orthorhombic GeO6Si2 (#21), -1.5% biaxial strain in the (001) plane; SevenNet-0 (machine-learned potential); volume: 15 Å³/atom
Al4PAs2Sb (Pmm2), -1% uniaxial strain along [001]; GFN1-xTB (tight binding); volume: 22 Å³/atom
rhombohedral C5WZr4 (#166); r²SCAN; volume: 12 Å³/atom
orthorhombic CoGa4Y (#63); GGA-PBE; volume: 17 Å³/atom